Calculated properties

Task: estimate the rev-vdW-DF2 result for the reaction MoO(Cp)* → Mo(Cp)* + O* on Mo(110) (remark: the barrier may be too low, as DFT didn't follow the whole path).
Answer: d(Mo–O) at the transition state for the bond being cleaved 2.70 Å, imaginary frequency of the transition state (magnitude, rigid slab) 51 cm-1, transition-state net Bader charge of the adsorbate -1.98 e and ZPE correction to the forward barrier -0.03 eV

Task: estimate the rev-vdW-DF2 result for the reaction MoO2Br* → MoOBr* + O* on Si-terminated tetragonal MoSi2(112).
Answer: d(Mo–O) at the transition state for the bond being cleaved 2.23 Å, imaginary frequency of the transition state (magnitude, rigid slab) 164 cm-1, transition-state net Bader charge of the adsorbate -2.52 e and ZPE correction to the forward barrier -0.03 eV

Q: What does rev-vdW-DF2 give for the fragmentation of surface-bound MoO(NH)(OH)Cl2 into surface-bound MoO(NH)Cl2 and OH on the (001) face of beta-Mo2N terminated by molybdenum and nitrogen?
A: The d(Mo–O) at the transition state for the bond being cleaved is 3.05 Å, the imaginary frequency of the transition state (magnitude, rigid slab) is 140 cm-1, the transition-state net Bader charge of the adsorbate is -1.74 e and the ZPE correction to the forward barrier is -0.02 eV.